First-principles data

clean Si(001)-(2×1), reaction SiH3CH3(g) → SiH2CH3* + H* (dissociative adsorption) at neighbouring atoms of two dimers in one row (bare Ge and bare Ge), surface cell area 2.36 nm²
functional: r²SCAN+rVV10
remark: a state with two lone dangling bonds may have a lower, spin-polarized form
zero-point vibrational energy (ZPVE) correction to the reaction energy of the product relative to the separated reactants: 0.03 eV

hydrogen-passivated Si(100)-2×1 surface with one hydrogen atom on each dimer atom, etch step (*Si)2(*SiH)SiH + H2O2(g) → (*Si)2SiH(OH) + *SiH(OH) (H2O2 breaking the Si-Si dimer bond; biaxially strained by +2%), 1.23 nm² supercell
functional: r²SCAN+rVV10
change in zero-point energy from the separated reactants to the product: 0.07 eV

Pt(111), with a quarter layer of O in fcc hollows (2×2), reaction RuCp2 → C10H9Ru* + H* (dissociative adsorption), surface cell area 1.07 nm²
functional: r²SCAN+rVV10
remark: its electronic state is in doubt
zero-point vibrational energy (ZPVE) correction to the reaction energy of the product relative to the separated reactants: -0.16 eV

hydroxyl-terminated α-Al2O3(0001), 15.3 bridging OH per nm², reaction O-H* + O-Zr(C5H5)(NMe2)2* → (O)2Zr(C5H5)(NMe2)* + HNMe2 (later ligand exchange; following O-H* + ZrCp(NMe2)3 → O-Zr(C5H5)(NMe2)2* + HNMe2; the grafted Zr is bonded to one O and two OH of the surface), surface cell area 1.37 nm²
functional: r²SCAN+rVV10
change in zero-point energy on reaction to the separated products: -0.02 eV

clean GaN(0001) with N adatoms, reaction 2 N (adatoms) → N2(g) (desorption of a group V dimer) at two adatoms in neighbouring hollows (bare N and bare N), not counting the cost of moving one adatom there from the 2×2 pattern, 1.05 nm² cell
functional: r²SCAN+rVV10
change in zero-point energy on reaction to the separated products: -0.08 eV

HfO2(-111) (monoclinic, chlorinated surface, 9.2 Cl/nm²), ligand transfer Cl* + BBr3 → Br* + BClBr2, which hands Br to a top Hf atom (originally bonded to 4 O and 3 Cl), surface unit cell of 1.31 nm²
functional: r²SCAN+rVV10
remark: a far lower form of the product probably exists; includes the strain of a crowded layer
ZPE correction to the reaction energy (separated reactants → separated products): 0.00 eV

Si3N4 glass, reaction Si-N + H2S → Si-SH + H-N of one molecule with one Si-N bond, for one 1.78 Å Si–N bond chosen for its low-energy transition state, attacked Si coordinated by 4 N, leaving N by 3 Si, Si–N–Si angles 108° and 112° to that bond
functional: r²SCAN+rVV10
remark: a learned potential made the glass; other bonds change too; the molecule splits at another bond first; the attacked bond doesn't fully break
zero-point contribution to the energy of reaction (referenced to the isolated molecule and pristine glass): 0.21 eV

amorphous TiSi2O6, reaction Ti-O + H2O → Ti-OH + H-O of one molecule with one Ti-O bond, at one 1.8 Å bond picked as typical, with the attacked Ti bonded to 5 O, and the leaving O to 1 Si and 1 Ti at an angle of 123° to the bond
functional: r²SCAN+rVV10
remark: a learned potential made the glass; other bonds change too; the attacked bond doesn't fully break
zero-point contribution to the energy of reaction (referenced to the isolated molecule and pristine glass): 0.10 eV

fluorine-terminated m-ZrO2(-111) with a F surface density of 18.0 nm⁻², ligand transfer F* + AlCl(CH3)2 → Cl* + AlF(CH3)2, which hands Cl to a top Zr atom (originally bonded to 5 F and 3 O), surface unit cell of 1.33 nm²
functional: r²SCAN+rVV10
remark: other bonds change too; the product has a lower form; the starting site has a lower form; the surface is metastable, as it has a lower form
ZPE correction to the reaction energy (separated reactants → separated products): 0.00 eV

BPSG with an atomic ratio B:P:Si = 3:2:14 (modeled as Si28B6P4O75), reaction B-O + H2O → B-OH + H-O of one molecule with one B-O bond, at one 1.37 Å bond between the attacked B (bonded to 3 O) and the leaving O (bonded to 1 B and 1 Si, bond angle 123°), selected for its low transition state
functional: r²SCAN+rVV10
remark: the glass is a bond-switching model; other bonds change too
zero-point contribution to the energy of reaction (referenced to the isolated molecule and pristine glass): 0.10 eV

Ru(0001) at a terrace loading of 4.0 F/nm², etch step *RuO + *F → RuOF(g) (the Ru is an adatom, and takes F from the terrace), surface unit cell of 1.01 nm²
functional: r²SCAN+rVV10
remark: the open-shell product is less sure
zero-point vibrational energy correction to the reaction energy, final state the separated products: -0.05 eV

hydrogenated amorphous silicon, with 10% H (modelled as H12Si108), reaction Si-Si + NH3 → Si-NH2 + H-Si of one molecule with one Si-Si bond, at one 2.36 Å bond picked as typical, with the attacked Si bonded to 4 Si, and the leaving Si to 4 Si at angles of 88°, 102° and 111° to the bond
functional: r²SCAN+rVV10
remark: a learned potential made the glass; other bonds change too; some cells of the glass have a lower form; the search may have missed a lower form
zero-point contribution to the energy of reaction (referenced to the isolated molecule and pristine glass): -0.05 eV

(100)-oriented TiC with a clean surface, etch step ClF3(g) → ClF (on 1 Ti) + 2 F (each on 1 Ti) (ClF3 breaking its Cl-F bond), surface unit cell of 1.21 nm²
functional: r²SCAN+rVV10
zero-point vibrational energy correction to the reaction energy, separated reactants to product: -0.02 eV

amorphous InGaZnO4 with 6.9 OH per nm², reaction O-H* + O-SiMe2(NMe2)* → (O)2SiMe2* + HNMe2 (later ligand exchange; following O-H* + SiMe2(NMe2)2 → O-SiMe2(NMe2)* + HNMe2; the grafted Si is bonded to one O of the surface), 1.16 nm² cell
functional: r²SCAN+rVV10
remark: may be largely strain; one patch of a glass that a learned potential made; other bonds change too
change in zero-point energy on reaction to the separated products: 0.04 eV

clean Si0.75Ge0.25(001)-(2×1) surface, pseudomorphically strained to Si (−1.0% strain), reaction BH3(g) → BH2* + H* (dissociative adsorption; BH2 goes to the Ge atom and H to the Si atom) at the two atoms of one dimer (bare Si and bare Ge), surface cell area 2.36 nm²
functional: r²SCAN+rVV10
remark: one random arrangement of the alloy; other bonds change too
zero-point vibrational energy (ZPVE) correction to the reaction energy of the product relative to the separated reactants: 0.07 eV

Ge(111), with one H on each top Ge atom, etch step (*Ge)3GeF + F2(g) → (*Ge)2GeF2 + *GeF (F2 breaking the Ge-Ge back bond), 1.25 nm² cell
functional: r²SCAN+rVV10
change in zero-point energy from the separated reactants to the product: 0.05 eV

SiN:H (amorphous, H content 20 at.%, model Si44N62H26), reaction Si-N + HBr → Si-Br + H-N of one molecule with one Si-N bond, at one 1.79 Å bond picked for a low transition state, with the attacked Si bonded to 1 H and 3 N, and the leaving N to 1 H and 2 Si at angles of 119° and 126° to the bond
functional: r²SCAN+rVV10
remark: the glass is a bond-switching model; the molecule falls apart with no barrier; the attacked bond doesn't fully break; includes a lasting rearrangement of the glass
zero-point contribution to the energy of reaction (referenced to the isolated molecule and pristine glass): 0.19 eV

clean In2O3(111) surface of the bixbyite phase, ligand transfer O* + TiF4 → O-TiF3* + F*, which hands F to a top In atom (originally bonded to 5 O), surface unit cell of 1.78 nm²
functional: r²SCAN+rVV10
remark: the ligand ends on another atom
zero-point vibrational energy correction to the reaction energy, separated reactants to product: 0.01 eV

hydroxylated bixbyite Y2O3(111) with 3.1 bridging OH/nm², reaction O-H* + HfCl4 → O-HfCl3* + HCl (first ligand exchange), surface cell area 1.94 nm²
functional: r²SCAN+rVV10
remark: other bonds change too
ZPE correction to the reaction energy, separated reactants → separated products: -0.10 eV

(100)-oriented NiO with a clean surface, etch step Cl2(g) → 2 Cl (each on 1 Ni) (Cl2 breaking its Cl-Cl bond), surface unit cell of 1.38 nm²
functional: r²SCAN+rVV10
remark: no Hubbard U
zero-point vibrational energy correction to the reaction energy, separated reactants to product: 0.01 eV

a-SiC:H (42 at.% H, Si40C44H60), reaction Si-C + NH3 → Si-NH2 + H-C of one molecule with one Si-C bond, for a single site chosen for its low-energy transition state, bond length 1.92 Å, the Si under attack bound to 1 H and 3 C and the departing C to 4 Si, Si–C–Si angles to the bond 82°, 110° and 130°
functional: r²SCAN+rVV10
remark: the glass is a bond-switching model; the molecule falls apart with no barrier
zero-point contribution to the energy of reaction (referenced to the isolated molecule and pristine glass): 0.08 eV

Mo(110) at zero adsorbate coverage, etch step Cl2(g) → 2 Cl (each on 3 Mo) (Cl2 breaking its Cl-Cl bond), surface unit cell of 1.12 nm²
functional: r²SCAN+rVV10
zero-point vibrational energy correction to the reaction energy, separated reactants to product: 0.03 eV

SiOₓ glass (x = 1.5, simulated as Si44O66), reaction Si-Si + NH3 → Si-NH2 + H-Si of one molecule with one Si-Si bond, at one 2.34 Å bond picked as typical, with the attacked Si bonded to 2 O and 2 Si, and the leaving Si to 4 Si at angles of 96°, 97° and 104° to the bond
functional: r²SCAN+rVV10
remark: the glass is a bond-switching model
zero-point contribution to the energy of reaction (referenced to the isolated molecule and pristine glass): 0.03 eV

bare α-MoO3(010), ligand transfer O* + PCl3 → O-PCl2* + Cl*, which hands Cl to a top Mo atom (originally bonded to 6 O), 1.29 nm² cell
functional: r²SCAN+rVV10
remark: a structure isn't fully relaxed; its electronic state is in doubt; the slab may be too thin
zero-point vibrational energy correction to the reaction energy, separated reactants to product: 0.09 eV